Simulation summary

DFT (PBEsol) run on C15 TaV2 [Fd-3m], neutral V vacancy, 24-atom cell finished: average nearest-neighbor outward relaxation at the defect site = -0.150 Å, maximum host-atom displacement = 0.170 Å
DFT (PBEsol) run on D022 Mn3Ga, neutral vacant Mn site (site 1 of 2), 32-site supercell finished: average nearest-neighbor outward relaxation at the defect site = -0.019 Å, maximum host-atom displacement = 0.099 Å
DFT (PBEsol) run on full-Heusler LiPd2Ge, neutral antisite Ge on the Pd sublattice, 32-site supercell finished: average nearest-neighbor outward relaxation at the defect site = 0.020 Å, maximum host-atom displacement = 0.054 Å
PBE+D3(BJ) run on Mo3TaS6Se2 [P3m1, trigonal], neutral vacant Mo site (site 3 of 3), 36-site supercell finished: average nearest-neighbor outward relaxation at the defect site = 0.105 Å, maximum host-atom displacement = 0.260 Å